| compound | theory | remark | log10 of the forward rate constant in s⁻¹ (200 °C) | log10 of the forward rate constant in s⁻¹ (300 °C) | log10 of the forward rate constant in s⁻¹ (400 °C) | log10 of the backward rate constant in s⁻¹ (300 °C, per site at unit coverages) |
|---|---|---|---|---|---|---|
| cyclo[C(C)CHCHC(CC)CHCH]_ads → cyclo[C(C)CCHC(CC)CHCH]_ads + H_ads at the ruthenium (0001) surface | harmonic transition-state theory on RPBE//rev-vdW-DF2 | - | 3.5 | 5.3 | 6.6 | 8.0 |
| *CH<sub>2</sub>CCHCCH<sub>2</sub> → *CH<sub>2</sub>CCHCCH + *H over Mo(111) | harmonic transition-state theory on rev-vdW-DF2 | this method missed its lab check on barriers | 10.5 | 10.9 | 11.2 | 6.4 |